Computed values

Calculations on Heusler Co2NbAl in Fm-3m with DFT-r2SCAN yield an absorption cross section per particle volume (C_abs/V) for a small sphere immersed in water, 400 to 700 nm of 4.8 μm²/μm³ and an absorption cross section per particle volume (C_abs/V) for a small sphere immersed in water, 700 to 1350 nm of 3.0 μm²/μm³. Calculations on CSc2Zn in P6_3/mmc, hexagonal with DFT-r2SCAN yield an absorption cross section per particle volume (C_abs/V) for a small sphere immersed in water, 400 to 700 nm of 20 μm²/μm³ and an absorption cross section per particle volume (C_abs/V) for a small sphere immersed in water, 700 to 1350 nm of 8.8 μm²/μm³. With DFT-r2SCAN, we obtain for Ba2Ga7Ge in P-4m2, tetragonal an absorption cross section per particle volume (C_abs/V) for a small sphere immersed in water, 400 to 700 nm of 11 μm²/μm³ and an absorption cross section per particle volume (C_abs/V) for a small sphere immersed in water, 700 to 1350 nm of 4.1 μm²/μm³. With DFT-r2SCAN, we obtain for LaRhGa6 in P4/mmm an absorption cross section per particle volume (C_abs/V) for a small sphere immersed in water, 400 to 700 nm of 14 μm²/μm³ and an absorption cross section per particle volume (C_abs/V) for a small sphere immersed in water, 700 to 1350 nm of 5.5 μm²/μm³. Calculations on BiMgRh2 in I4/mmm, tetragonal with DFT-r2SCAN yield an absorption cross section per particle volume (C_abs/V) for a small sphere immersed in water, 400 to 700 nm of 16 μm²/μm³ and an absorption cross section per particle volume (C_abs/V) for a small sphere immersed in water, 700 to 1350 nm of 4.8 μm²/μm³. Calculations on Mg6NiIn3 in Pnnm with DFT-r2SCAN yield an absorption cross section per particle volume (C_abs/V) for a small sphere immersed in water, 400 to 700 nm of 9.5 μm²/μm³ and an absorption cross section per particle volume (C_abs/V) for a small sphere immersed in water, 700 to 1350 nm of 2.5 μm²/μm³. Calculations on LaSSb in P4/nmm, tetragonal with r2SCAN+rVV10 yield an absorption cross section per particle volume (C_abs/V) for a small sphere immersed in water, 400 to 700 nm of 22 μm²/μm³ and an absorption cross section per particle volume (C_abs/V) for a small sphere immersed in water, 700 to 1350 nm of 6.7 μm²/μm³. Calculations on Rh2Sr5Zn5 in C2/m, monoclinic with DFT-r2SCAN yield an absorption cross section per particle volume (C_abs/V) for a small sphere immersed in water, 400 to 700 nm of 27 μm²/μm³ and an absorption cross section per particle volume (C_abs/V) for a small sphere immersed in water, 700 to 1350 nm of 7.6 μm²/μm³. Calculations on AgAl6 in R-3, rhombohedral with DFT-r2SCAN yield an absorption cross section per particle volume (C_abs/V) for a small sphere immersed in water, 400 to 700 nm of 4.7 μm²/μm³ and an absorption cross section per particle volume (C_abs/V) for a small sphere immersed in water, 700 to 1350 nm of 1.2 μm²/μm³. Calculations on Ag3Ca4Ga in Pmm2, orthorhombic with DFT-r2SCAN yield an absorption cross section per particle volume (C_abs/V) for a small sphere immersed in water, 400 to 700 nm of 39 μm²/μm³ and an absorption cross section per particle volume (C_abs/V) for a small sphere immersed in water, 700 to 1350 nm of 5.5 μm²/μm³. Calculations on IrPd2Te2 in Ibam, orthorhombic with DFT-r2SCAN yield an absorption cross section per particle volume (C_abs/V) for a small sphere immersed in water, 400 to 700 nm of 16 μm²/μm³ and an absorption cross section per particle volume (C_abs/V) for a small sphere immersed in water, 700 to 1350 nm of 5.1 μm²/μm³. Calculations on KCePdSe3 in P21/m with r2SCAN+rVV10 yield an absorption cross section per particle volume (C_abs/V) for a small sphere immersed in water, 400 to 700 nm of 13 μm²/μm³ and an absorption cross section per particle volume (C_abs/V) for a small sphere immersed in water, 700 to 1350 nm of 5.7 μm²/μm³. Calculations on La8P3Se5 in R-3m, rhombohedral with r2SCAN+rVV10 yield an absorption cross section per particle volume (C_abs/V) for a small sphere immersed in water, 400 to 700 nm of 9.7 μm²/μm³ and an absorption cross section per particle volume (C_abs/V) for a small sphere immersed in water, 700 to 1350 nm of 28 μm²/μm³. With DFT-r2SCAN, we obtain for AlCoV6 in Pm-3, cubic an absorption cross section per particle volume (C_abs/V) for a small sphere immersed in water, 400 to 700 nm of 11 μm²/μm³ and an absorption cross section per particle volume (C_abs/V) for a small sphere immersed in water, 700 to 1350 nm of 2.6 μm²/μm³. With DFT-r2SCAN, we obtain for MgTi in P4/nmm, tetragonal an absorption cross section per particle volume (C_abs/V) for a small sphere immersed in water, 400 to 700 nm of 11 μm²/μm³ and an absorption cross section per particle volume (C_abs/V) for a small sphere immersed in water, 700 to 1350 nm of 3.5 μm²/μm³. With DFT-r2SCAN, we obtain for Y2Co3Al9 in Cmcm an absorption cross section per particle volume (C_abs/V) for a small sphere immersed in water, 400 to 700 nm of 9.3 μm²/μm³ and an absorption cross section per particle volume (C_abs/V) for a small sphere immersed in water, 700 to 1350 nm of 3.7 μm²/μm³. With DFT-r2SCAN, we obtain for AuBa2Si3 in Fmmm, orthorhombic an absorption cross section per particle volume (C_abs/V) for a small sphere immersed in water, 400 to 700 nm of 12 μm²/μm³ and an absorption cross section per particle volume (C_abs/V) for a small sphere immersed in water, 700 to 1350 nm of 5.6 μm²/μm³. Calculations on C4HfTi5 in C2/m, monoclinic with DFT-r2SCAN yield an absorption cross section per particle volume (C_abs/V) for a small sphere immersed in water, 400 to 700 nm of 15 μm²/μm³ and an absorption cross section per particle volume (C_abs/V) for a small sphere immersed in water, 700 to 1350 nm of 6.1 μm²/μm³. With DFT-r2SCAN, we obtain for AuSnP2 in C2/m an absorption cross section per particle volume (C_abs/V) for a small sphere immersed in water, 400 to 700 nm of 16 μm²/μm³ and an absorption cross section per particle volume (C_abs/V) for a small sphere immersed in water, 700 to 1350 nm of 6.8 μm²/μm³. With DFT-r2SCAN, we obtain for GeRh2Zn in Fm-3m, cubic an absorption cross section per particle volume (C_abs/V) for a small sphere immersed in water, 400 to 700 nm of 15 μm²/μm³ and an absorption cross section per particle volume (C_abs/V) for a small sphere immersed in water, 700 to 1350 nm of 6.9 μm²/μm³. Calculations on Ca3Cu4Al4 in I-43m with DFT-r2SCAN yield an absorption cross section per particle volume (C_abs/V) for a small sphere immersed in water, 400 to 700 nm of 21 μm²/μm³ and an absorption cross section per particle volume (C_abs/V) for a small sphere immersed in water, 700 to 1350 nm of 4.5 μm²/μm³. With DFT-r2SCAN, we obtain for AuS8Ti4 in F-43m, cubic an absorption cross section per particle volume (C_abs/V) for a small sphere immersed in water, 400 to 700 nm of 16 μm²/μm³ and an absorption cross section per particle volume (C_abs/V) for a small sphere immersed in water, 700 to 1350 nm of 5.7 μm²/μm³. Calculations on LaPdPtSi2 in P4/nmm, tetragonal with DFT-r2SCAN yield an absorption cross section per particle volume (C_abs/V) for a small sphere immersed in water, 400 to 700 nm of 21 μm²/μm³ and an absorption cross section per particle volume (C_abs/V) for a small sphere immersed in water, 700 to 1350 nm of 7.4 μm²/μm³. With DFT-r2SCAN, we obtain for AlSi7Ti4 in I-4m2, tetragonal an absorption cross section per particle volume (C_abs/V) for a small sphere immersed in water, 400 to 700 nm of 9.6 μm²/μm³ and an absorption cross section per particle volume (C_abs/V) for a small sphere immersed in water, 700 to 1350 nm of 3.7 μm²/μm³. Calculations on Cu3Au in Pmmn with DFT-r2SCAN yield an absorption cross section per particle volume (C_abs/V) for a small sphere immersed in water, 400 to 700 nm of 24 μm²/μm³ and an absorption cross section per particle volume (C_abs/V) for a small sphere immersed in water, 700 to 1350 nm of 3.3 μm²/μm³. Calculations on Cu3GaZn in Cmcm, orthorhombic with DFT-r2SCAN yield an absorption cross section per particle volume (C_abs/V) for a small sphere immersed in water, 400 to 700 nm of 22 μm²/μm³ and an absorption cross section per particle volume (C_abs/V) for a small sphere immersed in water, 700 to 1350 nm of 1.9 μm²/μm³. With DFT-r2SCAN, we obtain for Ca2Ga3Sn in Cm an absorption cross section per particle volume (C_abs/V) for a small sphere immersed in water, 400 to 700 nm of 11 μm²/μm³ and an absorption cross section per particle volume (C_abs/V) for a small sphere immersed in water, 700 to 1350 nm of 5.2 μm²/μm³. Calculations on LaRhSc in P4/nmm, tetragonal with DFT-r2SCAN yield an absorption cross section per particle volume (C_abs/V) for a small sphere immersed in water, 400 to 700 nm of 15 μm²/μm³ and an absorption cross section per particle volume (C_abs/V) for a small sphere immersed in water, 700 to 1350 nm of 7.5 μm²/μm³. With DFT-r2SCAN, we obtain for Fe3RhPd2 in Cmmm an absorption cross section per particle volume (C_abs/V) for a small sphere immersed in water, 400 to 700 nm of 12 μm²/μm³ and an absorption cross section per particle volume (C_abs/V) for a small sphere immersed in water, 700 to 1350 nm of 5.3 μm²/μm³. Calculations on AgGa2Zn in P4/mmm, tetragonal with DFT-r2SCAN yield an absorption cross section per particle volume (C_abs/V) for a small sphere immersed in water, 400 to 700 nm of 5.7 μm²/μm³ and an absorption cross section per particle volume (C_abs/V) for a small sphere immersed in water, 700 to 1350 nm of 1.4 μm²/μm³. Calculations on CaCu6Sb4 in P-6 with DFT-r2SCAN yield an absorption cross section per particle volume (C_abs/V) for a small sphere immersed in water, 400 to 700 nm of 15 μm²/μm³ and an absorption cross section per particle volume (C_abs/V) for a small sphere immersed in water, 700 to 1350 nm of 5.3 μm²/μm³. Calculations on BiRhSb in P2_1/c, monoclinic with DFT-r2SCAN yield an absorption cross section per particle volume (C_abs/V) for a small sphere immersed in water, 400 to 700 nm of 8.2 μm²/μm³ and an absorption cross section per particle volume (C_abs/V) for a small sphere immersed in water, 700 to 1350 nm of 3.3 μm²/μm³.